Calculated properties

2H-tungsten diselenide, tungsten–selenium divacancy, 2H polytype, at the measured lattice, charge 0, atom: Se with 2 W at 2.49 to 2.50 Å and 1 Se at 3.14 Å, 2.6 Å from the defect by HSE06 ΔSCF on r2SCAN geometries (remark: such values missed their lab check, which had only other elements) -> core-level Se 3d binding-energy shift (relative to the perfect crystal) -0.97 eV
diamond cubic silicon (Fd-3m, cubic), defect pair of a substitutional Sn impurity and a substitutional Se impurity, charge +2, atom: Se with 3 Si at 2.48 Å and 1 Sn at 2.74 Å, part of the defect by r2SCAN ΔSCF (remark: such values missed their lab check, which had only other elements; one k-point can split like atoms by about 0.3 eV; less sure, as charge may have moved towards the hole) -> core-level Se 3d binding-energy shift (relative to Se on Si's site at charge 0) 1.18 eV, final-state (screening) part of the Se 3d shift (relative to Se on Si's site at charge 0) 0.14 eV